Relaxed structures from a DFT study of a regular Ge-Ge bond near the interface of nitrided GeO2 on Ge(001)

They can include metastable forms and reference structures, such as a clean host or a free molecule. Learned potentials proposed many of the starting structures, and made any amorphous part.

A periodic cell (Ge125H4N8O56, charge +1, net moment 1 μB), relaxed in r2SCAN:
193
Lattice="11.3532 0 0 0 11.3532 0 0.4159 -0.037 28.0251" pbc="T T T"
O 5.513 0.026 0.117
O 5.632 5.475 0.141
O 11.296 5.935 0.159
Ge 1.211 0.958 0.821
Ge 10.216 4.322 0.81
Ge 6.919 6.565 0.751
Ge 4.506 10.047 0.761
Ge 4.439 4.403 0.942
Ge 10.661 10.627 0.899
Ge 1.439 6.994 1.03
Ge 7.644 1.924 1.233
Ge 5.898 8.481 2.043
Ge 0.267 2.817 2.164
Ge 8.567 5.543 2.239
Ge 0.089 8.666 2.186
Ge 2.946 11.266 2.226
Ge 8.84 0.106 2.296
Ge 5.735 2.84 2.349
Ge 2.957 5.654 2.387
Ge 7.332 9.899 3.531
Ge 10.035 7.102 3.553
Ge 4.449 7.177 3.627
Ge 4.347 1.341 3.673
Ge 10.168 1.526 3.743
Ge 1.593 4.173 3.725
Ge 1.594 9.878 3.721
Ge 7.199 4.216 3.779
Ge 0.132 5.672 5.015
Ge 5.871 11.29 5
Ge 0.207 0.024 5.098
Ge 2.998 2.775 5.147
Ge 5.828 5.74 5.099
Ge 3.035 8.505 5.12
Ge 8.676 8.506 5.052
Ge 8.685 2.849 5.157
Ge 7.263 1.363 6.483
Ge 4.426 4.258 6.495
Ge 10.096 4.298 6.524
Ge 1.589 7.047 6.474
Ge 7.257 7.132 6.521
Ge 4.46 9.933 6.506
Ge 10.118 9.935 6.475
Ge 1.582 1.393 6.579
Ge 0.152 2.849 7.945
Ge 5.852 2.819 7.884
Ge 2.998 5.65 7.932
Ge 8.683 5.712 7.923
Ge 0.187 8.498 7.879
Ge 3.034 11.331 7.936
Ge 8.692 11.332 7.92
Ge 5.843 8.521 7.959
Ge 4.437 1.413 9.326
Ge 7.258 4.265 9.296
Ge 10.121 7.114 9.329
Ge 1.619 9.881 9.331
Ge 10.084 1.422 9.371
Ge 1.588 4.24 9.367
Ge 4.415 7.08 9.374
Ge 7.283 9.934 9.355
Ge 5.855 0.009 10.739
Ge 0.18 5.699 10.748
Ge 0.19 11.302 10.722
Ge 3.019 2.804 10.756
Ge 8.645 2.892 10.754
Ge 5.857 5.645 10.762
Ge 3.009 8.494 10.824
Ge 8.7 8.51 10.755
Ge 1.621 1.337 12.149
Ge 7.195 1.484 12.154
Ge 4.435 4.213 12.179
Ge 10.072 4.335 12.16
Ge 1.572 7.061 12.245
Ge 7.293 7.082 12.172
Ge 4.489 9.937 12.197
Ge 10.131 9.901 12.172
Ge 8.675 0.064 13.432
Ge 11.478 2.796 13.409
Ge 3.086 -0.016 13.638
Ge 3.033 5.595 13.598
Ge 5.91 8.491 13.609
Ge 5.773 2.812 13.699
Ge 8.702 5.765 13.684
Ge 11.476 8.461 13.682
Ge 10.05 1.462 14.856
Ge 1.517 4.101 14.858
Ge 7.353 10.039 14.908
Ge 7.287 4.248 14.997
Ge 4.466 7.048 14.99
Ge 1.647 9.89 14.983
Ge 4.383 1.38 15.246
Ge 9.992 7.215 15.301
Ge 11.569 0.095 16.146
Ge 8.729 2.866 16.344
Ge 0.336 5.693 16.251
Ge 2.763 8.133 16.339
Ge 6.024 5.795 16.405
Ge 2.526 2.562 16.509
Ge 9.049 9.285 16.516
Ge 5.971 11.28 16.499
O 1.7 6.754 16.556
O 7.22 7.046 16.897
N 1.224 1.339 17.182
H 9.664 3.706 17.206
N 10.463 10.325 17.182
O 4.942 10.172 17.446
Ge 7.243 1.592 17.782
O 11.538 4.776 17.797
N 2.966 3.637 18.005
O 5.408 5.261 17.981
O 3.181 8.214 18.05
O 5.705 2.47 18.057
N 8.067 9.413 18.12
Ge 7.319 7.792 18.498
Ge 4.704 3.785 18.604
Ge 4.543 9.029 18.716
Ge 1.554 0.659 18.831
Ge 11.116 9.632 18.774
O 1.395 10.259 18.796
Ge 1.563 4.469 18.861
O 11.215 7.888 18.856
O 5.743 7.869 19.203
O 3.213 0.976 19.263
N 8.207 1.136 19.331
O 8.395 6.865 19.475
Ge 8.447 10.63 19.504
O 1.882 6.013 19.618
O 8.531 4.035 19.817
O 0.419 0.971 20.118
O 10.055 10.19 20.062
Ge 0.468 6.887 20.167
O 1.004 3.607 20.268
O 4.136 9.72 20.255
O 4.821 3.799 20.356
Ge 3.914 0.034 20.569
Ge 8.462 2.458 20.639
Ge 8.847 5.603 20.557
O 7.262 10.123 20.671
O 5.41 0.878 20.825
O 10.556 5.86 20.84
Ge 11.643 2.333 21.187
Ge 5.403 2.529 21.421
O 1.09 7.891 21.453
O 9.94 2.413 21.604
O 7.114 2.674 21.789
O 2.881 0.108 21.961
O 7.937 5.708 22.064
Ge 7.366 10.028 22.406
O 8.225 8.502 22.638
O 1.227 2.246 22.686
O 4.222 2.569 22.744
O 5.651 7.402 22.934
Ge 2.806 1.531 22.976
Ge 7.374 7.045 23.032
H 5.994 10.127 23.023
O 8.469 11.272 23.033
Ge 1.477 7.433 23.077
O 1.617 5.66 23.272
O 3.003 8.132 23.576
O 11.511 8.167 23.988
Ge 4.453 7.358 24.2
O 3.006 0.833 24.571
O 4.169 5.666 24.585
Ge 2.519 5.107 24.697
O 7.554 6.769 24.737
Ge 8.684 0.03 24.766
O 9.521 1.511 25.222
O 2.643 3.424 25.163
Ge 11.081 9.305 25.239
O 0.475 10.898 25.169
O 9.413 9.853 25.283
O 7.027 0.014 25.413
H 7.104 3.952 25.413
N 8.085 4.122 25.601
O 10.256 5.823 25.552
O 4.873 8.184 25.697
Ge 2.049 -0.005 25.769
Ge 8.513 5.845 25.829
O 1.742 6.083 25.924
O 5.078 1.963 26.156
O 2.569 9.742 26.2
Ge 8.955 2.741 26.364
Ge 3.442 2.547 26.51
Ge 11.524 6.537 26.475
O 11.327 8.271 26.673
Ge 6.386 0.947 26.751
Ge 3.835 8.81 26.977
N 2.261 1.235 27.097
O 10.306 3.412 27.305
O 8.365 6.732 27.343
N 7.788 1.867 27.445
H 10.483 10.359 27.544
O 3.666 3.731 27.793
O 3.007 7.488 27.828

A periodic cell (Ge125H4N8O56, charge +1, net moment 1 μB), relaxed in r2SCAN:
193
Lattice="11.3532 0 0 0 11.3532 0 0.4159 -0.037 28.0251" pbc="T T T"
O 5.514 0.053 0.16
O 5.658 5.464 0.175
O 0.13 6.201 0.199
Ge 1.19 0.944 0.846
Ge 6.946 6.555 0.778
Ge 4.516 10.051 0.758
Ge 10.65 10.594 0.935
Ge 9.56 3.572 1.037
Ge 4.461 4.4 0.972
Ge 1.506 7.067 1.004
Ge 7.709 1.929 1.184
Ge 5.883 8.458 2.058
Ge 0.168 2.736 2.206
Ge 8.625 5.53 2.234
Ge 0.168 8.686 2.229
Ge 2.953 11.269 2.233
Ge 8.799 0.066 2.309
Ge 5.806 2.85 2.353
Ge 2.947 5.669 2.376
Ge 10.069 7.104 3.528
Ge 7.317 9.871 3.536
Ge 4.378 1.357 3.642
Ge 4.437 7.151 3.642
Ge 1.542 4.173 3.665
Ge 10.152 1.431 3.802
Ge 7.214 4.265 3.793
Ge 1.609 9.911 3.765
Ge 0.124 5.665 5.014
Ge 8.681 8.48 5.04
Ge 5.864 11.283 5.003
Ge 2.975 2.777 5.095
Ge 5.814 5.73 5.131
Ge 3.035 8.497 5.136
Ge 8.677 2.84 5.159
Ge 0.197 11.341 5.174
Ge 7.253 1.359 6.479
Ge 4.393 4.242 6.484
Ge 10.094 4.284 6.52
Ge 1.579 7.036 6.472
Ge 7.261 7.124 6.522
Ge 4.461 9.925 6.51
Ge 10.098 9.893 6.5
Ge 1.589 1.404 6.575
Ge 5.829 2.806 7.884
Ge 2.986 5.64 7.94
Ge 8.679 5.697 7.93
Ge 0.176 8.469 7.902
Ge 3.031 11.326 7.941
Ge 8.679 11.323 7.926
Ge 0.154 2.849 7.953
Ge 5.847 8.516 7.967
Ge 4.429 1.403 9.332
Ge 7.241 4.252 9.288
Ge 10.109 7.092 9.344
Ge 1.61 9.874 9.327
Ge 10.08 1.414 9.363
Ge 1.58 4.236 9.376
Ge 4.412 7.07 9.366
Ge 7.276 9.93 9.364
Ge 0.183 11.295 10.729
Ge 5.847 0.001 10.758
Ge 3.011 2.797 10.768
Ge 8.633 2.879 10.757
Ge 5.85 5.636 10.771
Ge 0.169 5.684 10.771
Ge 3.003 8.485 10.825
Ge 8.694 8.502 10.769
Ge 1.613 1.329 12.151
Ge 7.189 1.478 12.162
Ge 4.435 4.199 12.182
Ge 10.055 4.321 12.165
Ge 1.569 7.052 12.244
Ge 7.283 7.073 12.174
Ge 4.478 9.924 12.199
Ge 10.128 9.895 12.177
Ge 11.469 2.787 13.425
Ge 8.671 0.053 13.452
Ge 3.03 5.587 13.609
Ge 5.897 8.48 13.624
Ge 3.077 11.328 13.648
Ge 5.767 2.803 13.718
Ge 8.687 5.754 13.694
Ge 11.476 8.453 13.694
Ge 10.041 1.458 14.87
Ge 1.521 4.089 14.86
Ge 7.34 10.027 14.915
Ge 7.279 4.24 15.01
Ge 4.456 7.036 14.999
Ge 1.642 9.883 14.99
Ge 4.379 1.362 15.251
Ge 9.985 7.204 15.292
Ge 11.562 0.087 16.169
Ge 0.331 5.683 16.258
Ge 8.72 2.859 16.364
Ge 6.018 5.792 16.423
Ge 2.758 8.132 16.366
Ge 2.519 2.544 16.524
Ge 9.044 9.277 16.53
Ge 5.968 11.265 16.522
O 1.669 6.774 16.56
O 7.205 7.051 16.903
N 1.22 1.326 17.199
H 9.656 3.7 17.223
N 10.458 10.313 17.192
O 4.938 10.147 17.45
Ge 7.234 1.587 17.803
O 11.533 4.751 17.788
O 5.695 2.472 18.04
N 2.961 3.628 18.004
O 5.396 5.26 17.992
O 3.176 8.207 18.072
N 8.064 9.402 18.125
Ge 7.313 7.783 18.515
Ge 4.696 3.779 18.611
Ge 4.539 9.024 18.743
Ge 11.101 9.623 18.797
O 1.379 10.253 18.804
Ge 1.542 0.652 18.858
Ge 1.554 4.452 18.863
O 11.211 7.881 18.862
O 5.734 7.855 19.214
O 3.205 0.964 19.271
N 8.198 1.133 19.345
O 8.395 6.837 19.462
Ge 8.425 10.624 19.514
O 1.885 5.999 19.593
O 8.537 4.023 19.817
O 0.404 0.956 20.14
O 10.03 10.183 20.076
Ge 0.484 6.882 20.17
O 1 3.576 20.255
O 4.128 9.725 20.273
O 4.813 3.797 20.358
Ge 3.907 0.041 20.592
Ge 8.862 5.591 20.561
O 7.191 10.111 20.62
Ge 8.452 2.457 20.657
O 5.401 0.89 20.835
O 10.575 5.841 20.819
Ge 11.631 2.328 21.205
Ge 5.392 2.539 21.44
O 1.135 7.881 21.431
O 9.929 2.408 21.618
O 7.102 2.693 21.797
O 2.87 0.126 21.977
O 7.98 5.689 22.076
Ge 7.287 9.991 22.36
O 8.211 8.502 22.543
O 1.216 2.262 22.695
O 4.208 2.588 22.753
O 5.702 7.342 22.949
Ge 2.794 1.549 22.997
Ge 7.432 7.037 23.046
H 5.908 10.038 22.969
O 8.335 11.279 22.973
Ge 1.5 7.444 23.077
O 1.631 5.668 23.258
O 3.05 8.13 23.524
O 11.524 8.26 23.893
Ge 4.476 7.345 24.189
O 2.99 0.879 24.593
O 4.185 5.655 24.572
Ge 8.596 0.028 24.705
Ge 2.517 5.145 24.715
O 7.718 6.849 24.738
O 9.408 1.534 25.09
O 2.609 3.469 25.22
Ge 11.07 9.358 25.171
O 9.394 9.882 25.183
O 0.469 10.951 25.166
H 7.145 4.069 25.265
O 6.96 -0.028 25.406
N 8.103 4.184 25.573
O 10.344 5.86 25.664
O 4.915 8.204 25.66
Ge 2.041 0.016 25.785
O 1.797 6.264 25.841
Ge 8.6 5.881 25.87
O 5.044 1.944 26.164
O 2.612 9.767 26.155
Ge 8.902 2.736 26.289
Ge 3.425 2.562 26.54
Ge 11.609 6.638 26.555
O 11.338 8.378 26.611
Ge 6.358 0.929 26.752
Ge 3.888 8.85 26.938
N 2.245 1.243 27.126
O 10.225 3.379 27.273
N 7.769 1.843 27.4
O 8.341 6.79 27.357
H 10.47 10.308 27.586
O 3.685 3.725 27.831
O 3.13 7.541 27.841

A periodic cell (Ge125H4N8O56, charge +2), relaxed in r2SCAN:
193
Lattice="11.3532 0 0 0 11.3532 0 0.4159 -0.037 28.0251" pbc="T T T"
O 5.525 0.061 0.157
O 5.659 5.466 0.165
O 0.133 6.208 0.19
Ge 4.525 10.056 0.738
Ge 1.196 0.945 0.831
Ge 6.95 6.555 0.759
Ge 10.654 10.595 0.92
Ge 9.569 3.574 1.023
Ge 4.462 4.4 0.955
Ge 1.51 7.067 0.988
Ge 7.715 1.932 1.169
Ge 5.886 8.46 2.047
Ge 0.178 2.738 2.197
Ge 8.633 5.532 2.224
Ge 0.171 8.687 2.221
Ge 2.96 11.27 2.22
Ge 8.803 0.065 2.3
Ge 5.811 2.851 2.344
Ge 2.952 5.671 2.368
Ge 10.072 7.108 3.514
Ge 7.321 9.872 3.522
Ge 4.381 1.359 3.628
Ge 4.442 7.154 3.627
Ge 1.547 4.177 3.653
Ge 1.615 9.914 3.749
Ge 10.157 1.433 3.787
Ge 7.219 4.267 3.777
Ge 0.126 5.668 5.009
Ge 8.686 8.485 5.035
Ge 5.87 11.286 4.996
Ge 2.98 2.78 5.09
Ge 5.817 5.733 5.125
Ge 3.04 8.501 5.13
Ge 8.684 2.842 5.152
Ge 0.202 11.343 5.167
Ge 7.258 1.362 6.467
Ge 4.396 4.245 6.474
Ge 10.098 4.286 6.511
Ge 1.583 7.04 6.461
Ge 7.266 7.125 6.51
Ge 4.467 9.927 6.5
Ge 10.103 9.896 6.489
Ge 1.595 1.405 6.565
Ge 5.835 2.808 7.882
Ge 2.99 5.644 7.937
Ge 8.683 5.699 7.929
Ge 0.181 8.472 7.901
Ge 3.037 11.327 7.939
Ge 8.683 11.326 7.925
Ge 0.159 2.85 7.952
Ge 5.853 8.518 7.966
Ge 4.435 1.406 9.325
Ge 7.245 4.255 9.282
Ge 10.113 7.095 9.337
Ge 1.615 9.877 9.32
Ge 10.084 1.417 9.356
Ge 1.585 4.239 9.368
Ge 4.418 7.072 9.358
Ge 7.281 9.932 9.358
Ge 0.188 11.299 10.732
Ge 5.852 0.004 10.764
Ge 3.017 2.8 10.769
Ge 8.637 2.88 10.761
Ge 5.854 5.638 10.775
Ge 0.172 5.685 10.773
Ge 3.008 8.487 10.825
Ge 8.7 8.506 10.773
Ge 1.62 1.334 12.149
Ge 7.192 1.482 12.164
Ge 4.444 4.197 12.181
Ge 10.056 4.324 12.162
Ge 1.575 7.053 12.238
Ge 7.288 7.076 12.171
Ge 4.482 9.924 12.195
Ge 10.135 9.899 12.175
Ge 11.475 2.793 13.433
Ge 8.678 0.053 13.465
Ge 3.034 5.589 13.615
Ge 5.899 8.481 13.631
Ge 5.772 2.805 13.731
Ge 8.688 5.756 13.701
Ge 11.484 8.454 13.7
Ge 3.082 11.332 13.652
Ge 10.044 1.467 14.875
Ge 1.532 4.092 14.864
Ge 7.337 10.03 14.917
Ge 7.285 4.242 15.017
Ge 4.458 7.037 14.999
Ge 1.649 9.888 14.989
Ge 4.385 1.359 15.254
Ge 9.987 7.207 15.287
Ge 11.569 0.093 16.18
Ge 0.334 5.683 16.272
Ge 8.724 2.861 16.377
Ge 6.024 5.801 16.434
Ge 2.763 8.14 16.382
Ge 2.525 2.547 16.538
O 1.656 6.796 16.548
Ge 9.047 9.29 16.544
Ge 5.973 11.262 16.541
O 7.197 7.074 16.899
N 1.229 1.327 17.205
H 9.662 3.703 17.232
N 10.466 10.316 17.195
O 4.943 10.127 17.442
Ge 7.237 1.59 17.819
O 11.542 4.746 17.792
O 5.699 2.485 18.02
N 2.969 3.636 18.006
O 5.402 5.27 17.998
O 3.182 8.201 18.085
N 8.069 9.41 18.133
Ge 7.318 7.789 18.522
Ge 4.704 3.785 18.617
Ge 4.544 9.023 18.757
Ge 11.106 9.628 18.809
O 1.382 10.258 18.804
Ge 1.548 0.656 18.87
Ge 1.563 4.455 18.875
O 11.214 7.886 18.859
O 5.742 7.856 19.226
O 3.215 0.964 19.265
N 8.203 1.139 19.356
O 8.409 6.828 19.438
Ge 8.427 10.63 19.528
O 1.889 6.008 19.587
O 8.541 4.022 19.816
O 0.404 0.965 20.144
O 10.034 10.189 20.084
Ge 0.487 6.887 20.17
O 1.025 3.573 20.267
O 4.134 9.734 20.279
O 4.827 3.803 20.359
Ge 3.917 0.052 20.596
Ge 8.868 5.592 20.555
O 7.186 10.114 20.621
Ge 8.459 2.464 20.669
O 5.411 0.903 20.832
O 10.582 5.837 20.81
Ge 11.638 2.333 21.216
Ge 5.402 2.548 21.45
O 1.137 7.89 21.426
O 9.937 2.418 21.627
O 7.111 2.7 21.809
O 2.873 0.142 21.973
O 7.981 5.694 22.065
Ge 7.284 9.993 22.362
O 8.214 8.507 22.535
O 1.22 2.267 22.707
O 4.216 2.599 22.757
O 5.705 7.348 22.935
Ge 2.801 1.56 23.002
Ge 7.434 7.041 23.036
H 5.907 10.041 22.973
O 8.337 11.283 22.966
Ge 1.504 7.45 23.072
O 1.632 5.674 23.254
O 3.053 8.137 23.52
O 11.525 8.258 23.889
Ge 4.48 7.347 24.175
O 3.005 0.882 24.594
O 4.19 5.659 24.562
Ge 8.602 0.031 24.697
Ge 2.523 5.149 24.706
O 7.717 6.852 24.729
O 9.418 1.535 25.082
O 2.614 3.472 25.209
H 7.163 4.069 25.226
Ge 11.073 9.361 25.162
O 9.398 9.885 25.179
O 0.474 10.954 25.153
O 6.966 -0.024 25.399
N 8.111 4.186 25.562
O 4.922 8.206 25.647
O 10.35 5.863 25.652
Ge 2.044 0.016 25.775
O 1.809 6.265 25.843
Ge 8.607 5.884 25.852
O 5.052 1.953 26.164
O 2.609 9.768 26.158
Ge 8.911 2.74 26.274
Ge 3.429 2.563 26.526
Ge 11.614 6.643 26.541
O 11.344 8.383 26.605
Ge 6.365 0.934 26.741
Ge 3.895 8.852 26.922
N 2.249 1.244 27.117
O 10.232 3.385 27.263
O 8.35 6.787 27.346
N 7.777 1.849 27.389
H 10.465 10.306 27.576
O 3.681 3.723 27.827
O 3.148 7.549 27.846

A periodic cell (Ge125H4N8O56, charge +1, net moment 1 μB), relaxed in r2SCAN:
193
Lattice="11.3532 0 0 0 11.3532 0 0.4159 -0.037 28.0251" pbc="T T T"
O 5.689 5.386 0.147
O 10.739 5.844 0.161
O 5.766 0.178 0.295
Ge 6.937 6.531 0.726
Ge 1.771 7.092 0.73
Ge 10.119 4.285 0.813
Ge 1.181 0.98 0.852
Ge 4.62 10.142 0.853
Ge 10.717 10.571 0.915
Ge 4.476 4.392 1.005
Ge 7.141 1.333 1.156
Ge 5.943 8.457 2.058
Ge 0.27 8.599 2.087
Ge 0.262 2.869 2.153
Ge 2.957 11.324 2.247
Ge 8.87 0.033 2.297
Ge 8.543 5.506 2.264
Ge 5.737 2.825 2.424
Ge 3.004 5.733 2.359
Ge 10.108 7.095 3.467
Ge 7.356 9.87 3.567
Ge 4.338 1.353 3.744
Ge 10.143 1.572 3.699
Ge 1.626 4.226 3.681
Ge 4.488 7.176 3.653
Ge 1.608 9.882 3.705
Ge 7.215 4.204 3.812
Ge 0.149 5.682 4.99
Ge 8.742 8.471 5.024
Ge 5.879 11.278 5.024
Ge 0.195 0.043 5.051
Ge 5.84 5.727 5.119
Ge 3.05 8.516 5.116
Ge 2.978 2.817 5.155
Ge 8.695 2.848 5.183
Ge 7.269 1.359 6.496
Ge 4.424 4.268 6.513
Ge 10.125 4.307 6.518
Ge 1.597 7.054 6.462
Ge 7.299 7.118 6.507
Ge 4.467 9.923 6.52
Ge 10.135 9.941 6.453
Ge 1.564 1.405 6.559
Ge 5.852 2.819 7.889
Ge 0.157 2.853 7.949
Ge 2.997 5.661 7.937
Ge 8.707 5.707 7.924
Ge 0.199 8.506 7.868
Ge 5.867 8.506 7.947
Ge 3.028 11.338 7.919
Ge 8.704 11.323 7.915
Ge 4.431 1.412 9.32
Ge 7.269 4.264 9.291
Ge 10.134 7.12 9.324
Ge 1.625 9.886 9.325
Ge 10.089 1.421 9.367
Ge 1.592 4.244 9.37
Ge 4.428 7.08 9.37
Ge 7.292 9.928 9.35
Ge 5.855 0.004 10.728
Ge 0.183 5.701 10.748
Ge 0.194 11.302 10.719
Ge 3.021 2.804 10.755
Ge 8.647 2.887 10.751
Ge 5.864 5.641 10.758
Ge 3.018 8.497 10.816
Ge 8.708 8.506 10.753
Ge 1.623 1.335 12.146
Ge 7.195 1.479 12.147
Ge 4.442 4.209 12.174
Ge 10.074 4.333 12.156
Ge 1.578 7.062 12.238
Ge 7.297 7.079 12.167
Ge 4.494 9.935 12.195
Ge 10.136 9.901 12.169
Ge 8.673 0.06 13.428
Ge 11.477 2.792 13.407
Ge 3.087 -0.018 13.633
Ge 3.034 5.591 13.586
Ge 5.912 8.485 13.606
Ge 5.776 2.806 13.695
Ge 8.701 5.76 13.679
Ge 11.482 8.459 13.676
Ge 10.048 1.456 14.854
Ge 1.52 4.099 14.851
Ge 7.354 10.032 14.906
Ge 7.289 4.241 14.995
Ge 4.463 7.038 14.98
Ge 1.651 9.886 14.981
Ge 4.384 1.374 15.242
Ge 9.994 7.211 15.289
Ge 11.569 0.086 16.142
Ge 0.338 5.694 16.238
Ge 8.729 2.859 16.345
Ge 2.768 8.128 16.337
Ge 6.013 5.783 16.397
Ge 2.525 2.555 16.502
Ge 9.054 9.278 16.511
Ge 5.969 11.27 16.496
O 1.693 6.76 16.562
O 7.193 7.054 16.876
N 1.226 1.33 17.177
H 9.664 3.698 17.208
N 10.468 10.313 17.182
O 4.947 10.174 17.465
Ge 7.237 1.581 17.776
O 11.532 4.777 17.781
N 2.958 3.625 18.006
O 5.405 5.249 17.979
O 3.198 8.194 18.046
O 5.703 2.458 18.072
N 8.071 9.4 18.114
Ge 7.319 7.78 18.483
Ge 4.697 3.775 18.604
Ge 4.55 9.016 18.722
Ge 1.553 0.649 18.824
Ge 1.55 4.46 18.85
Ge 11.119 9.62 18.776
O 1.399 10.248 18.794
O 11.222 7.878 18.875
O 5.756 7.862 19.217
O 3.206 0.969 19.276
N 8.195 1.117 19.328
O 8.412 6.825 19.413
Ge 8.444 10.614 19.5
O 1.875 5.993 19.625
O 8.541 4.008 19.803
O 0.412 0.955 20.107
O 10.051 10.177 20.063
O 0.941 3.604 20.241
Ge 0.466 6.87 20.184
O 4.127 9.7 20.261
O 4.799 3.781 20.359
Ge 8.841 5.586 20.53
Ge 3.901 0.014 20.574
Ge 8.447 2.438 20.632
O 7.259 10.095 20.663
O 5.4 0.854 20.832
O 10.538 5.863 20.86
Ge 11.618 2.32 21.168
Ge 5.386 2.509 21.417
O 1.112 7.859 21.469
O 9.919 2.374 21.604
O 7.098 2.662 21.78
O 2.871 0.086 21.97
O 7.88 5.688 22.002
Ge 7.306 9.994 22.396
O 1.209 2.248 22.66
O 4.212 2.539 22.749
O 8.147 8.467 22.668
O 5.557 7.334 22.854
Ge 2.776 1.522 22.964
Ge 7.285 6.997 22.985
H 5.917 10.1 22.978
Ge 1.457 7.487 23.122
O 8.39 11.236 23.062
O 1.608 5.742 23.459
O 2.968 8.223 23.618
O 11.47 8.257 23.951
Ge 4.448 7.474 24.195
O 2.9 0.864 24.577
O 7.397 6.643 24.681
O 4.124 5.87 24.841
Ge 8.624 11.314 24.79
Ge 2.502 5.225 24.895
O 2.685 3.511 25.217
O 9.434 1.432 25.288
Ge 11.028 9.274 25.287
O 9.352 9.802 25.316
O 0.43 10.861 25.267
H 7.118 3.903 25.364
O 10.183 5.902 25.419
O 5.032 8.502 25.502
O 6.96 11.288 25.46
N 8.096 4.075 25.567
Ge 2.006 0.009 25.806
Ge 8.456 5.821 25.766
O 4.932 1.81 26.14
O 1.642 6.013 26.209
O 2.625 9.803 26.305
Ge 8.915 2.707 26.402
Ge 3.369 2.568 26.56
Ge 11.346 6.477 26.574
Ge 6.347 0.996 26.686
O 11.271 8.233 26.698
Ge 4.114 9.072 26.892
N 2.177 1.276 27.116
O 8.296 6.734 27.268
O 10.261 3.231 27.384
N 7.652 1.968 27.47
H 10.524 10.402 27.555
O 3.712 3.683 27.861
O 3.638 7.722 27.933
